| Formula | Symmetry | Functional | Remark | Alloy formation enthalpy from the I4mm parent compounds TaRuAu and MoRuAu [meV per atom] |
|---|---|---|---|---|
| Ta3MoRu4Au4 | Imm2 | r2SCAN | doubtful: the cell and its end members may not have kept one structure | 12.81 |
| TaMoRu2Au2 | Amm2 | r2SCAN+SOC | doubtful: it includes the strain energy of another functional's geometry | 15.27 |